DFT (r2SCAN) gives a (10-11)-oriented surface of rhombohedral Zr2Mn3Ir in R-3m, rhombohedral a γ_surf of 2.04 J/m2.